DFT results

## VTiO3 (space group R3c), substitutional Pb impurity at the vanadium site, 25% Pb doping
PBEsol results
remark: not the ground state; doubtful: the moment doesn't fit the electron count, so bands are partly filled on this k-mesh
net spin magnetization integrated over the cell: 6.52 Bohr magnetons
maximum atom-resolved spin moment: 1.868 Bohr magnetons

## AlN (space group F-43m), Cd substituting for Al, 1 in 16
PBE+D3(BJ) results
net spin magnetization integrated over the cell: 0.999 Bohr magnetons
maximum atom-resolved spin moment: 0.079 Bohr magnetons

## rutile GeO2, substitutional N impurity at the O site, site fraction 1/16
SCAN results
net spin magnetization integrated over the cell: 1 Bohr magnetons
maximum atom-resolved spin moment: 0.638 Bohr magnetons

## TiZrBa2O6 (space group Fm-3m), neutral Ba vacancy defect, 40-atom host supercell
WC results
remark: doubtful: the moment doesn't fit the electron count, so bands are partly filled on this k-mesh
net spin magnetization integrated over the cell: 0.553 Bohr magnetons
maximum atom-resolved spin moment: 0.027 Bohr magnetons

## Cd8S4Te3Se (space group P3m1), substitutional P impurity at the S site (site 2 of 2), 25% P doping
mBJ results
remark: doubtful
net spin magnetization integrated over the cell: 0.405 Bohr magnetons
maximum atom-resolved spin moment: 0.067 Bohr magnetons

## LiCsBr2 (space group P4/nmm), neutral Br vacancy defect (6-fold site), 32-atom host supercell
PBE results
net spin magnetization integrated over the cell: 0.999 Bohr magnetons
maximum atom-resolved spin moment: 0.016 Bohr magnetons

## Zr3SiO8 (space group P-43m), neutral Zr vacancy defect, 48-atom host supercell
PBEsol results
net spin magnetization integrated over the cell: 4.001 Bohr magnetons
maximum atom-resolved spin moment: 0.500 Bohr magnetons

## BaK3Se2Cl (space group P4/mmm), neutral native K interstitial, 28-atom host supercell
HSE06 results
remark: doubtful
net spin magnetization integrated over the cell: 1 Bohr magnetons

## LiMgP (space group P-62m), substitutional Te impurity at the P site (next to 3 Li and 6 Mg), 11.1% Te doping
r²SCAN+D3(BJ) results
remark: doubtful
net spin magnetization integrated over the cell: 0.333 Bohr magnetons
maximum atom-resolved spin moment: 0.008 Bohr magnetons

## In4Se3S (space group P3m1), substitutional Bi impurity at the Se site (site 2 of 3), 8.33% Bi doping
HSE03 results
remark: doubtful
net spin magnetization integrated over the cell: 0.000 Bohr magnetons
maximum atom-resolved spin moment: 0.000 Bohr magnetons

## MgCN2 (space group R-3m), neutral Mg vacancy, 32-atom cell
PBEsol results
remark: doubtful: the moment doesn't fit the electron count, so bands are partly filled on this k-mesh
net spin magnetization integrated over the cell: 1.435 Bohr magnetons
maximum atom-resolved spin moment: 0.094 Bohr magnetons

## Sr2NCl (space group R-3m), substitutional Cu impurity at the Sr site, site fraction 1/14
PBE results
remark: doubtful
net spin magnetization integrated over the cell: 1 Bohr magnetons
maximum atom-resolved spin moment: 0.303 Bohr magnetons

## Sn3HfS8 (space group Cm), substitutional Sb impurity at the Sn site (site 3 of 3), site fraction 1/6
LDA results
remark: doubtful: the moment doesn't fit the electron count, so bands are partly filled on this k-mesh
net spin magnetization integrated over the cell: 0.557 Bohr magnetons
maximum atom-resolved spin moment: 0.087 Bohr magnetons

## AlSb (space group F-43m), neutral Sb vacancy, 32-atom cell
LAK results
remark: doubtful
net spin magnetization integrated over the cell: 1 Bohr magnetons

## ZnMgO2 (space group R-3m), neutral Mg vacancy defect, 28-atom host supercell
LDA results
remark: doubtful: the moment doesn't fit the electron count, so bands are partly filled on this k-mesh
net spin magnetization integrated over the cell: 1.086 Bohr magnetons
maximum atom-resolved spin moment: 0.091 Bohr magnetons

## SnHfSe4 (space group P-3m1), substitutional Cl impurity at the Se site (next to 3 Hf), site fraction 1/16
PBE results
remark: doubtful
net spin magnetization integrated over the cell: 0.316 Bohr magnetons
maximum atom-resolved spin moment: 0.047 Bohr magnetons

## SnMg4Si3N8 (space group C2), neutral Mg antisite on the Si site (site 2 of 2), 32-atom host supercell
PBE results
net spin magnetization integrated over the cell: 1.999 Bohr magnetons
maximum atom-resolved spin moment: 0.245 Bohr magnetons

## KI (space group Immm), Te substituting for I, under -2.25% of biaxial strain in the (110) plane, 1 in 16
LDA results
net spin magnetization integrated over the cell: 1 Bohr magnetons
maximum atom-resolved spin moment: 0.399 Bohr magnetons

## Sn3SiC4 (space group P-43m), substitutional P impurity at the Sn site, site fraction 1/12
PBE results
remark: doubtful: the moment doesn't fit the electron count, so bands are partly filled on this k-mesh
net spin magnetization integrated over the cell: 0.629 Bohr magnetons
maximum atom-resolved spin moment: 0.013 Bohr magnetons

## Cr2ZnO2Se2 (space group Cm), substitutional P impurity at the Se site (site 2 of 3), site fraction 1/8
PBEsol results
net spin magnetization integrated over the cell: 23 Bohr magnetons
maximum atom-resolved spin moment: 2.449 Bohr magnetons

## Zn5MgO6 (space group Cm), substitutional Fe impurity at the Zn site (site 3 of 5), 20% Fe doping
PBEsol results
remark: doubtful: the moment doesn't fit the electron count, so bands are partly filled on this k-mesh
net spin magnetization integrated over the cell: 4.181 Bohr magnetons
maximum atom-resolved spin moment: 3.465 Bohr magnetons

## AlGaO3 (space group R32), substitutional Zn impurity at the Al site, 12.5% Zn doping
r²SCAN results
net spin magnetization integrated over the cell: 1 Bohr magnetons
maximum atom-resolved spin moment: 0.114 Bohr magnetons

## CdCr2Se4 (space group I41/amd), As substituting for Se, 1 in 16
RPBE results
net spin magnetization integrated over the cell: 23 Bohr magnetons
maximum atom-resolved spin moment: 3.183 Bohr magnetons

## cubic SrF2 (space group Fm-3m), neutral F interstitial, 24-atom cell
r²SCAN+D3(BJ) results
net spin magnetization integrated over the cell: 1 Bohr magnetons
maximum atom-resolved spin moment: 0.351 Bohr magnetons